DFT results

Task: estimate the OFR2 result for orthorhombic ordered V2Al0.5Ga0.5 in Cmmm, #65.
Answer: energy of formation -0.21 eV/atom

Task: estimate the r²SCAN result for monoclinic SrMgNiPdSi2 in P2/m, #10.
Answer: energy of formation -0.60 eV/atom

Task: estimate the GGA-PBEsol result for Ba6GaBiSb in P-6.
Answer: energy of formation -0.67 eV/atom

Task: estimate the GGA-PBEsol result for tetragonal ordered AgBr0.5I0.5 in P4/mmm, #123.
Answer: energy of formation -0.33 eV/atom

Q: What does LDA give for monoclinic RuCuAl4 in C2/m, #12?
A: The energy of formation is -0.37 eV/atom.

Task: estimate the RPA@r2SCAN result for V2CuGa in Ama2.
Answer: energy of formation -0.01 eV/atom

Task: estimate the GGA-PBEsol result for trigonal Cr4Ge2CN in P-3m1, #164 (spins ferromagnetic).
Answer: energy of formation -0.28 eV/atom

Q: What does rev-vdW-DF2 give for LaPtPb2Si in I4mm?
A: The energy of formation is -0.34 eV/atom.